Simulation summary

DFT-PBEsol run on NbMo₃C₂N₂ (space group #156), B_{C} center (next to 6 Mo), site fraction 1/8 (remark: doubtful: it includes the strain energy of another functional's geometry) finished: ΔE_sub = 0.25 eV
PBE+D3(BJ) run on Ga3AlN4 (space group P3m1), P substituting for N (site 1 of 4), 1 in 16 (remark: doubtful: it includes the strain energy of another functional's geometry) finished: ΔE_sub = 2.80 eV
DFT (LDA) run on Zn2CdSb2P4 (space group P-42m), Ga substituting for Cd, 1 in 4 (remark: doubtful: it includes the strain energy of another functional's geometry) finished: ΔE_sub = -0.01 eV
DFT-PBEsol run on Ti₆InAlC₂ (space group #123), Zn_{Al} center, site fraction 1/4 finished: ΔE_sub = 0.46 eV
PBE+D3(BJ) run on PtSSe (space group #164), P_{S} center, site fraction 1/8 finished: ΔE_sub = 0.30 eV
DFT-r2SCAN run on PtNiSi₂ (space group #31), Co_{Ni} center, site fraction 1/8 (remark: doubtful: it includes the strain energy of another functional's geometry) finished: ΔE_sub = -0.06 eV
DFT (LDA) run on ilmenite-type LiAsO₃ (space group #148), Sn_{As} center, site fraction 1/8 (remark: doubtful) finished: ΔE_sub = 1.71 eV
DFT-r2SCAN run on Na₃BiO₄ (space group #13), Hg_{Na} center (site 3 of 3), site fraction 1/12 finished: ΔE_sub = 3.14 eV
DFT-r2SCAN run on ordered Ga₀.₅Al₀.₅As (space group #156), Sn_{Ga} center (site 3 of 3), site fraction 1/9 (remark: doubtful: it includes the strain energy of another functional's geometry) finished: ΔE_sub = 1.59 eV
DFT-PBEsol run on SnSi5C6 (space group R3), Sb substituting for Sn, 1 in 4 finished: ΔE_sub = 2.18 eV
DFT-PBEsol run on SnSi₃CGe₃ (space group #25), Bi_{Sn} center, site fraction 1/4 finished: ΔE_sub = 0.66 eV
DFT-r2SCAN run on NaZnSb (space group P4/nmm), Ga substituting for Zn, 1 in 8 finished: ΔE_sub = 0.35 eV